With HSE12s, we obtain for Pd substituting for Ni in ZrNiAuAl (P-6m2) (1 in 8) a DOS near E<sub>F</sub> (about ±0.4 eV) of 0.360 states/eV per atom. Calculations on a neutral Hf-on-Mn antisite in MnIn2HfO6 (R3) (40-atom cell) with MVS yield a cell spin magnetic moment of 15 μ_B and a maximum local spin moment of 4.530 μ_B. With PBEsol, we obtain for trigonal Y<sub>2</sub>CuAl<sub>3</sub> (P3m1) a frequency of the lowest Γ-point optical mode (negative values denote imaginary frequencies) of 90.73 cm⁻¹. With PBEsol, we obtain for trigonal CoAg (P-3m1) a lattice parameter along the a axis of 2.689 Å and a length of lattice vector c of 8.756 Å.